Ag1 Au1 Zr1 (I4mm, No. 107) by HSE06 (remark: doubtful: it includes the strain energy of another functional's geometry) => formation energy per atom -0.34 eV atom⁻¹
Ba1 Ca2 O2 S2 Sr1 (P3m1, No. 156) by r2SCAN => formation energy per atom -2.60 eV atom⁻¹
Al1 Ga1 N3 Sc1 (P3m1, No. 156) by PET-MAD-S 1.6 (machine-learned potential) => formation energy per atom -1.26 eV atom⁻¹
Cu2CdGeSe3S (P1) by PET-OMat-S (machine-learned potential) => formation energy per atom -0.34 eV atom⁻¹
Al1 Pt2 Si1 Sr1 (I-4m2, No. 119) by LAK => formation energy per atom -0.98 eV atom⁻¹
Al2 Ga1 In2 N5 (I-4m2, No. 119) by PET-OMAD-S (machine-learned potential) => formation energy per atom -0.67 eV atom⁻¹
CuAgB2S4 (I-4) by LDA (remark: doubtful: it includes the strain energy of another functional's geometry) => formation energy per atom -0.40 eV atom⁻¹
TiGe (P63/mmc) by MS2 (remark: doubtful: it includes the strain energy of another functional's geometry) => formation energy per atom -0.47 eV atom⁻¹
Au2 Cu1 Mg3 (Cmmm, No. 65) by HSE06 => formation energy per atom -0.43 eV atom⁻¹
In5Ga (C2/m) by PBEsol => formation energy per atom 0.02 eV atom⁻¹
Na2Mg2SbP (P4/nmm), 2 + 2 superlattice by PBEsol => formation energy per atom -0.54 eV atom⁻¹
Cu1 Fe2 I1 O6 (R3, No. 146) by HSE06 => formation energy per atom -0.87 eV atom⁻¹